Computed values

- hydrogenated amorphous silicon carbonitride (SiCN:H) with 21% H (modelled as Si46N32C26H28), reaction Si-N + H2 → Si-H + H-N of one molecule with one Si-N bond, lowest found in a search over such bonds: r²SCAN+rVV10 (remark: barely checked against measurements; the glass is a bond-switching model; this glass's gap and easiest reactions may be those of defects; probably about 0.2 eV too low, to judge by coupled cluster on molecules) saddle-point energy (isolated molecule + pristine glass taken as zero) 1.16 eV
- Al3 Ru2 in I4/mmm, no. 139, one S atom captured by the Ru monovacancy, S coordinated by 4 Ru and 5 Al, one Al displaced from its site onto the Ru sublattice, vacancy formation energy included, S referenced to S<sub>2</sub> gas and removed Ru to elemental Ru: r²SCAN+rVV10 on rescaled r²SCAN geometries (remark: not checked against measurements) E<sub>sol</sub> (no ZPE) 0.82 eV, ZPE-corrected solution energy (ZPE from r2SCAN) 0.85 eV
- monoclinic hafnium oxide in P2<sub>1</sub>/c, no. 14, C-Cu pair (C<sub>O</sub>–Cu<sub>i</sub>), charge 0, spin 1/2, on the O site with 4 Hf at a mean 2.20 Å, about C1 symmetry, nucleus: O with 3 Hf at 2.04 to 2.14 Å, 2.65 Å from the atom with the most spin: r²SCAN on HSE06 geometries C<sub>Q</sub>(¹⁷O) 0.68 MHz, local spin population from Voronoi analysis 0.033 electrons
- bare Cu(111), surface Cu atom (bonded to 9 Cu, and to O of the adsorbate; 0.1 Å above the adsorbate-free surface's top heavy atom) beside intact adsorbed SiMe3(OH), coverage 1.14 per nm²: r²SCAN ΔSCF on r²SCAN+rVV10 geometries (remark: its lab check passed, but had no case like this) E<sub>B</sub>(Cu 2p3/2) (E<sub>F</sub> = 0, calibrated to one experimental line) 932.42 eV, Cu 2p3/2 binding energy shift relative to the substrate peak -0.38 eV, initial-state component of the Cu 2p3/2 binding energy shift with respect to the substrate line -0.40 eV, final-state contribution to the Cu 2p3/2 core-level shift relative to the substrate peak 0.02 eV
- cubic Y2O3 in Ia-3, F on O's site next to Hf on Y's site, in its lowest form at each charge: DD-r²SCAN (remark: not checked against measurements) ΔV<sub>rel</sub> (q = -1, E<sub>F</sub> = E<sub>V</sub>) 2.9 Å^3, relaxation volume at charge -1, Fermi level at the bottom of the conduction band -1.8 Å^3
- α-alumina in R-3c, no. 167, Y-vacancy pair (Y<sub>Al</sub>–V<sub>O</sub>), μ<sub>tot</sub>(q = +2) = 0 μB, μ<sub>tot</sub>(q = +1) = 1 μB, q = +2 in a metastable atomic configuration: HISS offset ΔQ of the potential energy curve minima for charge states +2 and +1 1.66 amu^½ Å, peak atomic displacement for the +2/+1 charge-state pair 0.19 angstrom
- gaseous Si(NH2)2, name: diamidosilicon: G0W0@ωB97X-D3(BJ)//ωB97X-D3(BJ) (remark: not checked against measurements) binding energy of the occupied level numbered 8 from the HOMO, degenerate sets counted once 26.5 eV, binding energy of the occupied level numbered 9 from the HOMO, degenerate sets counted once 27.1 eV
- aqueous SnF<sub>3</sub>-OSn(OH)<sub>3</sub> + HF + H<sub>3</sub>O⁺ reaction (Sn–O cleavage, SnO<sub>2</sub> cluster model), pathway with the new ligand coordinating to the metal first, 3 additional explicit waters, preformed etchant complex at 1 mol/L: PBE0-D3(BJ)/SMD//B3LYP-D4 (remark: this method missed its lab check; the change with temperature is unreliable; the metal has fewer neighbors than in many solids, so may react far more easily than its film; the metal may hold too few waters; ωB97M-V's barriers on metals are below measured ones; forms with a further bridge, which can be much lower, were left out) base-10 logarithm of the per-bond Eyring rate in s⁻¹ at 80 °C and a pre-associated etchant concentration of 1 mol L⁻¹ 2.8
- GaAs (gallium arsenide) in F-43m, no. 216, full screw dislocation, Burgers vector 1/2⟨110⟩, line along ⟨110⟩, core structure: glide set, reconstructed with a double period, dipole array with cores 20 Å apart: dielectric-dependent r²SCAN hybrid on r²SCAN geometries (remark: the same calculation in HSE06 missed its lab check) E<sub>HOMO</sub> − E<sub>VBM</sub>(bulk), with bulk E<sub>g</sub> = 1.37 eV 0.15 eV, E<sub>LUMO</sub> − E<sub>VBM</sub>(bulk) (bulk E<sub>g</sub> = 1.37 eV) 1.17 eV
- amorphous Ga-Zn oxide (Ga:Zn = 1:1), O atom (bonded to 2 Ga and 1 Zn; 2.85 Å from the defect) at an O vacancy holding two H (charge 0; as two H on metals; the missing O was bonded to 2 Ga and 1 Zn; nearest metals Ga at 1.8 Å, Zn at 2.0 Å, Zn at 3.0 Å, Zn at 3.1 Å and Ga at 3.2 Å): DFT-r2SCAN (remark: not checked against measurements; a learned potential made the glass; includes a lasting rearrangement of the glass; with the core hole its sign may differ) initial-state O 1s core-level binding energy shift relative to the O average in the defect-free film 0.06 eV, initial-state O 1s core-level shift (CLS) from the same atom's binding energy in the pristine structure -0.10 eV
- Al1 As8 Ga7 in F-43m, no. 216, Pd at an interstitial site (Pd<sub>i</sub>), ordered alloy, at the chemical-potential limit that minimizes the defect formation energy, μ_Pd = -0.75 eV referenced to the element: r²SCAN with HSE06 band edges (remark: a lower state may be missing; the defect may not keep this charge in a larger cell; not checked against measurements) formation energy at the VBM for charge state +3 2.54 eV
- diamond cubic Si in Fd-3m, Au on Si's site next to interstitial Na, charge +1, spin 1/2, about Cs symmetry, nucleus: Si with 4 Si at 2.35 to 2.36 Å, 3.77 Å from the atom with the most spin, mean of 2 alike: DFT-HSE06 (remark: the ground state is unsure) local spin population from Voronoi analysis 0.032 electrons, l = 0 projected spin population in the atom's PAW sphere 0.002 electrons, p-projected spin magnetization within the atom's PAW sphere 0.013 electrons, d-orbital spin population in the atom's PAW sphere 0.001 electrons
- clean Mo(110) surface, band of the scissor of CH2 bonded to C and S (one mode per cell) at the reacting site after the step EtSH → SEt* + H* (EtSH dissociates at a bond to H), computational cell 1.1 nm² in area: rev-vdW-DF2 (remark: not checked against measurements; the product may have lower forms) integrated IR absorption intensity per cell, polarised along the surface normal 0.5 km/mol
- β-Si<sub>3</sub>N<sub>4</sub>(0001) surface terminated with 6.0 NH<sub>2</sub> and 6.0 NH per nm², band of the symmetric N-H stretch of weakly hydrogen-bonded NH2 bonded to Hf and Si (one mode per cell) at the reacting site after the step N-Hf(NH2)(NEtMe)2* + NH3 → N-Hf(NH2)2(NEtMe)* + HNEtMe (earlier: Hf(NEtMe)4 binds at N-H and loses NEtMe as HNEtMe, then NH3 replaces the grafted group's NEtMe with NH2, releasing HNEtMe), computational cell 1.5 nm² in area: rev-vdW-DF2 (remark: not checked against measurements; the product may have lower forms) integrated IR absorption intensity per cell, polarised along the surface normal 0.1 km/mol
- 4H-silicon carbide, vacancy-F pair (V<sub>Si</sub>–F<sub>i</sub>), lowest-energy configuration for each charge state: DFT-r2SCAN (remark: the spin is unsure; not checked against measurements) ε(-/0) − E<sub>v</sub> 1.41 eV, shift per unit pressure of the (0/-1) defect level measured from the valence band edge, E<sub>T</sub> − E<sub>V</sub> -1 meV/GPa, pressure coefficient of the (0/-1) transition level relative to the conduction band, as depth below the CBM 3 meV/GPa
- amorphous In-Ga-O with In:Ga = 1:2, O atom (neighbours Ga at 1.78 Å (which has 4 O), In at 2.12 Å (6 O), In at 2.22 Å (6 O)), pristine structure from quench run 8, 1 eV line broadening, absolute energy scale set by the measured peak of ZnO: LAK with a full core hole on r²SCAN geometries (remark: such values missed their lab check; a learned potential made the glass) O K-edge absorption threshold (taken at a cross-section of 0.25 Mb) 531.33 eV, O K-edge XAS centroid (528–548 eV) 538.40 eV, oxygen K-edge absorption peak energy (1st of 4 peaks) 533.9 eV, energy position of oxygen K-edge XANES peak 2 of 4 536.5 eV, O K-edge XAS peak energy E<sub>peak</sub> (3rd of 4) 539.1 eV, energy position of peak 4 of 4 in the O K-edge X-ray absorption near-edge structure 545.1 eV
- In-Ga-Zn oxide (amorphous, 1:4:1 metal atomic ratio), Ga atom (neighbours O at 1.83, 1.83, 1.86 and 1.87 Å; nearest metal In at 2.97 Å; 3.98 Å from the defect) at an O vacancy holding one H (charge 0; as H on metal; the missing O was bonded to 1 In and 2 Ga; nearest metals Ga at 1.7 Å, In at 2.2 Å, Ga at 2.9 Å, Ga at 3.2 Å and Ga at 3.6 Å): LAK on r²SCAN geometries (remark: not checked against measurements; a learned potential made the glass; it may ionize in a larger cell; the isotropic part lacks core polarization; this form is never the stable one in HSE06) isotropic ⁶⁹Ga hyperfine interaction A<sub>iso</sub> 116 MHz, principal ⁶⁹Ga hyperfine coupling constant of smallest magnitude 113 MHz, ⁶⁹Ga HFC tensor principal value of intermediate magnitude 113 MHz, principal ⁶⁹Ga HFCC (largest in magnitude) 122 MHz
- bare AlN(10-10), band of the umbrella of CH3 bonded to N (mixed with the antisymmetric deformation of CH3 bonded to N; 7 modes per cell) at the reacting site after the step Hf(NMe2)4 → Hf(NMe2)3* + NMe2*, 0.9 nm² cell: r²SCAN+rVV10 (remark: the product may have lower forms) intensity-weighted ⟨ν̃_harm⟩ 1429 cm-1, harmonic wavenumber with deuterium substituted for hydrogen 1054 cm-1
- surface reaction TaBr<sub>5</sub>* → TaBr<sub>4</sub>* + Br* on aluminum-terminated Al<sub>3</sub>Ta(110) precovered with 3.6 CH<sub>3</sub>CH(CH<sub>2</sub>)CH<sub>3</sub>/nm², slab area 1.4 × 10⁻¹⁴ cm² per cell: harmonic transition-state theory on optB88-vdW//rev-vdW-DF2 (remark: the same calculation in rev-vdW-DF2 missed its lab check on clean surfaces' barriers; the layer rearranges into a higher form than its reference, and a lower one may exist; any barrier to entering the layer is left out; may be too fast, as any rise to the separated fragments isn't counted) log10 of the unblocked reaction probability per gas-surface encounter at 300 °C (no blocking by the layer) -2.8
- amorphous In-Ga-O with In:Ga = 3:1, O atom (neighbours Ga at 1.94 Å (which has 5 O), In at 2.17 Å (6 O), In at 2.26 Å (5 O), In at 2.26 Å (5 O)), pristine structure from quench run 8, 1 eV line broadening, absolute energy scale set by the measured peak of ZnO: r²SCAN with a full core hole (remark: not checked against measurements; a learned potential made the glass) O K-edge absorption cross section at the 1st of 4 peaks 1.10 Mb, oxygen K-edge photoabsorption cross section at peak 2 of 4 0.75 Mb, σ<sub>peak</sub> (O K-edge XAS, peak 3 of 4) 0.74 Mb, oxygen K-edge X-ray absorption cross section at peak 4 of 4 0.43 Mb
- polar o-phase (Pca21) Hf<sub>0.5</sub>Zr<sub>0.5</sub>O<sub>2</sub> (111) layer between two grounded Rh (111) contacts, 6 cation planes thick, ordered alloy, fcc Rh strained to fit the film, abrupt single-domain model, polarization counted from cubic fluorite, with 1/2 H added for each outermost cation at its top interface, at the bottom electrode: PBEsol with a finer k-mesh on r²SCAN+rVV10 geometries (remark: the same calculation in r2SCAN+rVV10 missed its lab check; includes any change in the interface's bonding) change in the interfacial barrier E<sub>C</sub> − E<sub>F</sub> on ferroelectric switching (P away from minus toward the electrode) -0.10 eV
- free-standing 2H-MoTe<sub>2</sub> ML with Cr at one Mo site and an H atom adsorbed beside it: rev-vdW-DF2 (remark: the same atoms are lower as another defect; its spin or shape changed in this method; not checked against measurements) complex binding energy for neutral defects (positive means attraction) 0.40 eV
- In-Ga-Zn oxide (amorphous, 3:2:1 metal atomic ratio), O atom (neighbours In at 2.01 Å (which has 5 O), In at 2.11 Å (5 O), In at 2.19 Å (5 O); 2.63 Å from the defect) at an O vacancy (charge +2; the missing O was bonded to 3 In and 1 Ga; nearest metals In at 2.3 Å, In at 2.4 Å, Ga at 2.4 Å, In at 2.5 Å and Ga at 3.7 Å): HSE06 on r²SCAN geometries (remark: such values missed their lab check; a learned potential made the glass) ¹⁷O NMR quadrupolar coupling parameter C_Q -4.17 MHz, quadrupolar asymmetry parameter η<sub>Q</sub> 0.86
- initially clean Ru(10-10) with 8.7 O atoms added per nm², recoil ejection of O from the surface, outward normal impulse on an outermost oxygen atom bound to the surface via 3 ruthenium neighbors, 0.92 nm² simulation cell at 0 K: r²SCAN+rVV10 on r²SCAN geometries (remark: the same calculation in r2SCAN missed its lab check on differences between elements' cohesive energies) unrelaxed removal energy of neutral O (all atoms fixed) 5.51 eV
- GaN(0001) at an Cl coverage of 3/4 relative to the outermost Ga atoms, one impact of a neutral 25 eV Ar atom, θ<sub>i</sub> = 0°, b = 1.42 Å from Cl at +1.8 Å and 0.16 Å from Ga at −0.1 Å relative to the top, T<sub>slab</sub> = 0 K: r²SCAN molecular dynamics (remark: one trajectory, not a mean) highest recoil energy among the slab's chlorine atoms 6.17 eV
- Cl_O-doped MgZnO<sub>2</sub> (Pmc2_1, 1.56% of O sites, 6.6×10^20 cm^-3), ordered alloy, periodic array of neutral dopants, site beside 2 Mg and 2 Zn, at the undoped r2SCAN lattice, site symmetry m, no spin-orbit coupling: LAK on r²SCAN geometries (remark: not checked against measurements; another form is close in energy, and other methods may prefer it) VBM energy of the doped crystal relative to the pristine VBM, after alignment at the host cores -0.023 eV, spectral weight P<sub>Km</sub>(k) of the valence band edge state 96 %, Cl share of the VB edge 0.1 %, ΔE<sub>C</sub> on doping (host-core aligned) 0.011 eV, band-unfolding weight of the CBM state 99 %, Cl character at the bottom of the conduction band 0.7 %
- hydroxylated monoclinic ZrO2(-111), with 4.5 bridging OH per nm², surface Zr atom (bonded to 6 O, and to N of the adsorbate; 1.3 Å below the adsorbate-free surface's top heavy atom) beside intact adsorbed SiH(NMe2)3, coverage 0.75 per nm²: HSE06 ΔSCF on r²SCAN+rVV10 geometries (remark: its lab check passed, but had no case like this; a bond of the surface opens; less sure for a transition metal in a compound) Zr 3d5/2 binding energy shift relative to the substrate peak 0.23 eV
- IrCp(CO)2 adsorbed on Ir(211) precovered with 5.5 H per nm², slab area 1.82 × 10⁻¹⁴ cm² per cell: optB88-vdW//rev-vdW-DF2 (remark: the same calculation in rev-vdW-DF2 missed its lab check on clean surfaces; an adsorbate's ring lies on the surface, and has nearly left its metal; a pose with a barely broken bond is lower; an adsorbed state may be short-lived; it may split as it lands) ΔΔE_ads vs. clean surface (positive = weaker binding) 1.31 eV
- amorphous InGaZnO<sub>4</sub>, O atom (neighbours Ga at 1.85 Å (which has 4 O), Zn at 1.91 Å (4 O), In at 2.16 Å (5 O); 1.68 Å from the defect) at an O vacancy (charge +2; the missing O was bonded to 1 In, 1 Ga and 2 Zn; nearest metals Zn at 1.9 Å, Ga at 2.0 Å, Zn at 2.4 Å, In at 2.5 Å and Ga at 3.2 Å), 1 eV broadening applied, energy calibrant: measured ZnO peak: r²SCAN with a full core hole (remark: not checked against measurements; a learned potential made the glass) O K-edge absorption cross section at the 1st of 2 peaks 1.20 Mb, oxygen K-edge photoabsorption cross section at peak 2 of 2 0.52 Mb
- Zn grain-boundary diffusion in fcc Rh along the Σ5 (310)[001] symmetric tilt boundary: DFT-PBEsol (remark: the same calculation in r2SCAN missed its lab check) energy penalty for substitutional occupancy by Zn relative to its most stable state there 0.00 eV, relative energy of the substitutional Zn–vacancy pair on Rh sites, referenced to the most stable Zn state there 1.36 eV, energy penalty for Zn as an interstitial or interstitialcy relative to its most stable state there 0.63 eV
- Ge4 S3 Se1 in P-1, no. 2, substitutional Sb on the Ge site (Sb<sub>Ge</sub>), ordered compound, not a random alloy, Wyckoff site 2i, 3 × S at d<sub>avg</sub> = 2.44 Å: DFT-HSE06 d<sub>min</sub>(Sb–S), q = +1 2.49 angstrom, distance of the Sb atom from the lattice site, charge +1 0.04 angstrom, d<sub>min</sub>(Sb–S), q = -1 2.54 angstrom, distance of the Sb atom from the lattice site, charge -1 0.74 angstrom
- C in Fd-3m, Al on C's site next to N on C's site, charge -1, spin 1/2, about Cs symmetry, nucleus: C with 4 C at 1.52 to 1.56 Å, 4.17 Å from the atom with the most spin, mean of 2 alike: r²SCAN on HSE06 geometries local spin population from Voronoi analysis 0.009 electrons